Computed values

PBE0-D3(BJ)//ωB97X-D3(BJ) gives gaseous Mo(C2H5)2Cl2 (remark: the singlet is spin-contaminated, so the true gap may be twice this) an energy of the singlet relative to the triplet of 38.4 kJ/mol.

harmonic transition-state theory on rev-vdW-DF2 predicts that the reaction Ni(CH3N(CH2)CH2CH(CH3)O)(dmap)* → Ni(dmap)* + CH3N(CH2)CH2CH(CH3)O* on Ni(111) (dmap: 1-dimethylamino-2-propoxide) (remark: this method missed its lab check on barriers; the barrier may be too low, as DFT didn't follow the whole path) has a log10 of the forward rate constant in s⁻¹ (200 °C) of 5.1, a log10 of the forward rate constant in s⁻¹ (300 °C) of 6.5, a log10 of the forward rate constant in s⁻¹ (400 °C) of 7.4 and a log10 of the backward rate constant in s⁻¹ (300 °C, per site at unit coverages) of 6.1.

DFT (r2SCAN) gives a near-interface V_Ga at Al2O3/In0.5Ga0.5As(110) (5.0 Å into the In0.5Ga0.5As from interface 1, the upper (110) face of In0.5Ga0.5As against Al2O3, at a site bonded to 4 As, Fermi level at the VBM of In0.5Ga0.5As, against α-Ga) (remark: one site in one model; the defect moves or rebonds away from this site; not converged with the cell's size; not checked against measurements) a formation energy (charge 0) of 2.86 eV.

r2SCAN+rVV10 gives the band of the Ge-H stretch of GeH3 bonded to Si (one mode per cell) at the reacting site after the step GeH4(g) → GeH3* + H* (at the two atoms of one dimer (bare Si and bare Si)) on clean (001) surface of Si0.5Ge0.5, 2×1-reconstructed (A_cell = 2.5 nm²) (remark: not checked against measurements; the product may have lower forms) an infrared intensity (per cell, field normal to the surface) of 27 km/mol.

HSE06 ΔSCF on r2SCAN+rVV10 geometries gives a surface O atom (bonded to Si, and to Si of the adsorbate; 0.1 Å above the adsorbate-free surface's top heavy atom) beside the adsorbed product of the step O-SiH(NMe2)2* + NH3 → O-SiH(NH2)(NMe2)* + HNMe2 (earlier: SiH(NMe2)3 binds at O-H and loses NMe2 as HNMe2) on OH-terminated α-cristobalite SiO2(101) bearing 4.9 single Si–OH groups per square nanometer (surface coverage 0.61 nm⁻²) (remark: its lab check passed, but had no case like this; the product may have lower forms) a core-level O 1s binding energy (from the vacuum level of the adsorbate-free surface, calibrated to one measured line) of 537.91 eV and a core-level O 1s binding-energy shift (relative to the substrate's own line) of -0.04 eV.

LAK on r2SCAN geometries gives a Ga atom (neighbours O at 1.82, 1.87, 1.94 and 1.97 Å; nearest metal Ga at 2.84 Å; 1.64 Å from the defect) at an O vacancy with one H 2.3 Å away (charge 0; as H on metal; the missing O was bonded to 3 Ga; the metals nearest to the vacant site are Ga at 1.6 Å, Ga at 1.7 Å, Ga at 1.9 Å, Zn at 3.2 Å and Ga at 3.3 Å) in amorphous gallium-zinc oxide (5:1 Ga:Zn) (remark: a learned potential made the glass; this form is never the stable one in HSE06) a net s spin on the atom (in its PAW sphere) of 0.034 electrons, a net p spin on the atom (in its PAW sphere) of 0.034 electrons and a net d spin on the atom (in its PAW sphere) of 0.013 electrons.

r2SCAN-D4//ωB97X-D3(BJ) gives gaseous TeCl(NiPr2) (name: chloro(diisopropylamido)tellurium) (remark: not checked against measurements; the ion is at best metastable) an adiabatic ionization energy of 7.34 eV.

DD-RSH-CAM predicts that Er_{Al} in monoclinic Al7BN8 [No. 8] (ordered alloy, Wyckoff position 4b, coordinated by 4 N at an average distance of 1.90 Å) (remark: this charge state isn't settled) has a distance from the Er atom to its nearest neighbour, N (charge -2) of 2.17 Å and a displacement of the Er atom from the lattice site (charge -2) of 0.17 Å.

PBEsol ΔSCF on r2SCAN geometries predicts that an O atom (bonded to 3 Zr at 2.09 to 2.11 Å; 2.8 Å from the defect's centre; 4.7 Å into the monoclinic ZrO2(010) from the electrode's outer plane) at interstitial O (4.3 Å into the monoclinic ZrO2(010) from the electrode's outer plane) in a stack of O-enriched TiN(001)/monoclinic ZrO2(010)/TiN(001) heterostructure (O excess of 5.5 nm⁻²) (remark: atoms' shifts narrowly missed their lab check; one small model of the interface; includes a wider rearrangement of the stack; the shift's zero is unsure by a few tenths of an eV) has a core-level O 1s binding-energy shift (relative to the mean line 3 to 5.5 Å from the metal in the monoclinic ZrO2(010) without the defect) of -0.26 eV, an initial-state part of the O 1s shift (relative to the mean line 3 to 5.5 Å from the metal in the monoclinic ZrO2(010) without the defect) of -0.30 eV and a final-state (screening) part of the O 1s shift (relative to the mean line 3 to 5.5 Å from the metal in the monoclinic ZrO2(010) without the defect) of 0.04 eV.

DFT (r2SCAN) predicts that a Ga atom (with a share of the trapped electrons; neighbours O at 1.88, 1.88 and 1.94 Å; nearest metal In at 2.67 Å; 1.5 Å from the defect) at an O vacancy (charge 0; the missing O was bonded to 1 In and 2 Ga; nearest metals Ga at 1.5 Å, In at 1.6 Å, Ga at 2.6 Å, Ga at 3.3 Å and In at 3.4 Å) in amorphous indium-gallium oxide (1:1 In:Ga) (remark: not checked against measurements; a learned potential made the glass; with the core hole its sign may differ) has an initial-state Ga 1s binding-energy shift (relative to its element's mean in the defect-free film) of 0.27 eV and an initial-state Ga 1s binding-energy shift (relative to the same atom without the defect) of 0.33 eV.

HISS predicts that Ge on Al's site next to a vacancy of O in alpha-Al2O3 [R-3c] (net spin 0 μB at charge +1 and 1 μB at charge 0) (remark: this method missed its lab check) has a transition level above valence band (+1/0) of 6.46 eV and a transition level below conduction band (+1/0) of 2.98 eV.

r2SCAN ΔSCF predicts that the Sc_{Al}-Hf_{Al} associate in AlN (charge +1, atom: Hf with 4 N at 2.01 to 2.04 Å, part of the defect) (remark: such values missed their lab check, which had only other elements; the frozen core may make Hf's shifts 10 to 20% too large) has a core-level Hf 4f binding-energy shift (relative to Hf on Al's site at charge +1) of -0.11 eV, an initial-state part of the Hf 4f shift (relative to Hf on Al's site at charge +1) of -0.10 eV and a final-state (screening) part of the Hf 4f shift (relative to Hf on Al's site at charge +1) of -0.01 eV.

HSE06 on r2SCAN geometries predicts that an O atom (bonded to 4 In at 2.09 to 2.27 Å) in a-In–Ga–Zn–O with cation ratio In:Ga:Zn = 4:1:1 (no defects, quench #7) (remark: such values missed their lab check; a learned potential made the glass) has a quadrupole coupling C_Q of ¹⁷O of -1.68 MHz.

DFT (LDA) predicts that Cd-doped layered hexagonal ZnS (16.7% of cation sites, layers held flat) (fully relaxed Zn40Cd8S48 supercell, one special quasi-random structure) (remark: not checked against measurements) has a lattice constant a of 3.969 Å and a lattice constant c of 5.634 Å.

optB86b-vdW on r2SCAN geometries gives solute Au atoms in cubic OsAl [No. 221] (chemical-potential range limited by precipitation of the pure elements or by vacancies forming spontaneously, without other compounds as competing phases) (remark: the same calculation in r2SCAN missed its lab check; this route is in doubt) an equilibrium activation energy of diffusion by Os vacancies, from its most stable site (Os-rich) of 4.14 eV, an equilibrium activation energy of diffusion by Al vacancies, from its most stable site (Os-rich) of 8.03 eV, an equilibrium activation energy of diffusion by Os vacancies, from its most stable site (Al-rich) of 3.41 eV and an equilibrium activation energy of diffusion by Al vacancies, from its most stable site (Al-rich) of 10.24 eV.

r2SCAN+rVV10 gives the etch step (*N)2(*NH)Si(NH2) + HCl(g) → (*N)2(*NH)SiCl + NH3(g) (HCl replacing NH2) on NH2/NH-terminated a-Si3N4 (4.3 NH2 nm⁻², 4.3 NH nm⁻²) (four-coordinate Si site, Si-N = 1.71/1.71/1.81/1.85 Å in the initial state, 1.71 Å bond dissociates, 1.16 nm² periodic cell) (remark: this method missed its lab check on barriers; a higher saddle may lie on the way; its edge-sharing tetrahedra may be unusually reactive; one patch of a glass that a learned potential made; one site of one small amorphous model; the saddle covers only a later part of the step; the saddle covers only part of the step; the surface is metastable, as it has a lower form) a reverse barrier (from the adsorbed products) of 1.25 eV.

r2SCAN-D4/SMD//B3LYP-D4 predicts that HF-mediated scission, with H3O⁺ present, of the Ge-Ge σ bond in Ge(OH)3-GeH3 in water (cluster model of germanium) (with 3 extra water molecules treated explicitly, 1 mol L⁻¹ preassembled etchant, via an associative pathway) (remark: this method missed its lab check; the change with temperature is unreliable; ωB97M-V's barriers for Ge and SiGe are far above those from measured etch rates) has a log10 of the Eyring rate per bond in s⁻¹ (80 °C, 1 mol/L of preassociated etchant) of -14.1.

G0W0@ωB97X-D3(BJ)//ωB97X-D3(BJ) predicts that gaseous Mg(SiMe3)Cl (name: chloro(trimethylsilyl)magnesium) has a binding energy of occupied level 1 (counted from the highest, with levels of like energy grouped) of 8.7 eV.

DFT (r2SCAN) predicts that vacancy-mediated Zn diffusion in hexagonal Ti2AlC [No. 194] (substituting for Al, as a complex with a vacant Al site) (remark: not checked against measurements; activation energies built on it missed their lab check) has a migration barrier (within the (001) plane) of 0.88 eV and a top of the highest hop in which the guest moves (above the lowest guest-vacancy pair) of 0.59 eV.

optB88-vdW//rev-vdW-DF2 gives Ru(CH3)F4* on Al/Ru-terminated RuAl(110) (remark: the same calculation in rev-vdW-DF2 missed its lab check; some starts fell apart, so it may be short-lived) a formation energy (against Ru(s), CH4(g), HF(g) and H2(g)) of -1.05 eV.

r2SCAN + one-dimensional multiphonon theory with HSE06 coupling predicts that the Al_{Hf}-Al_{Hf} associate in monoclinic HfO2 (μ_tot(q = -1) = 1 μB, μ_tot(q = -2) = 0 μB, q = -1 in a metastable atomic configuration) (remark: one charge is never the lowest (negative U); the host also self-traps holes; from an extrapolated curve; other routes probably dominate; such values missed their lab check badly, and real capture can be far faster) has a direct multiphonon capture cross-section at 300 K (hole capture at charge -2) of 2.7e-16 cm².

G0W0@ωB97X-D3(BJ)//ωB97X-D3(BJ) predicts that gaseous SiEtF3 (name: ethyltrifluorosilane) has a binding energy of occupied level 13 (counted from the highest, with levels of like energy grouped) of 19.9 eV.

r2SCAN+rVV10 predicts that a CuInP2S6-type monolayer of CuAlP2Se6 (antipolar form with alternate rows of cells pointing opposite ways, on the polar phase's lattice) (remark: not checked against measurements) has an energy relative to the polar form of -76.4 meV per 10-atom cell.

optB88-vdW//rev-vdW-DF2 predicts that the decomposition of adsorbed cyclo[CCHCHCHCH] into the adsorbates cyclo[CCCHCHCH] and H on ScSi(010) terminated by Sc and Si (unit cell with c < a < b) (remark: the same calculation in rev-vdW-DF2 missed its lab check) has an activation barrier from the adsorbed reactant of 1.26 eV.